[DD-PBE0 on HSE06 geometries] β-Si3N4, Si_i center, charge -3, spin 1/2, about C3h symmetry, nucleus: N with 3 Si at 1.70 to 1.81 Å, 3.01 Å from the atom with the most spin, mean of 6 alike: isotropic part of the nitrogen-14 hyperfine tensor = 4.08 MHz, dipolar hyperfine coupling T of ¹⁴N (A∥ = A_iso + 2T) = 1.61 MHz, quadrupolar coupling constant CQ for nitrogen-14 = -2.40 MHz, net spin within the atom's Voronoi cell = 0.034 electrons